CdZn₄SeTe₄ [R3m] by DFT (LDA) -> formation energy -0.43 eV per atom
HgSiSbH [P3m1] by rev-vdW-DF2 (remark: doubtful) -> hole mass (harmonic mean over directions) 0.223 m_e
monoclinic NiWO₄, (001) in-plane biaxial strain of -1% by PBEsol+U (remark: not the ground state) -> magnetic moment 0.33 μB per atom
CdAlSbSe [R3m], fixed CdAlSbS cell by DFT-PBEsol -> calculated smallest direct gap 0.566 eV
Sn₅C [I4̄m2] by DFT-PBEsol -> resistivity times mean free path, ρλ (along c) 53.82 10⁻¹⁶ Ω m²
Cd₄Zn₂Se₅Te [P3m1], 1.5 GPa by DFT-r2SCAN -> lattice constant a 4.219 Å, lattice constant c 21.04 Å, density 5.647 g/cm³, mean distance to the nearest neighbour 2.572 Å, shortest distance from Se to its first shell of neighbours 2.445 Å, longest distance from Se to its first shell of neighbours 2.632 Å
BeLi2SnS4 [I-4] by PET-OMat-S (machine-learned potential) -> elastic constant C44 30.51 GPa, Poisson's ratio (Hill average) 0.289, longitudinal speed of sound in a polycrystal 5.042 km/s, transverse speed of sound in a polycrystal 2.745 km/s, elastic Debye temperature 335.7 K
Y2PdRh [P4/mmm] by rev-vdW-DF2 -> calculated band gap 0.00 eV
Hf₂ZrN [Cmmm] by DFT-HSE06 (remark: without LO-TO splitting) -> highest zone-center phonon 633 cm⁻¹
MgBe₃O₄ [Cm] by DFT-PBEsol -> bulk modulus 179 GPa
orthorhombic black P by rVV10 -> density of states within about 0.2 eV of the Fermi level 0.020 states/eV per atom
Cs₂MgCdBr₆ [Fm3̄m] by PET-MAD-S 1.6 (machine-learned potential) (remark: without LO-TO splitting) -> highest zone-center phonon 215 cm⁻¹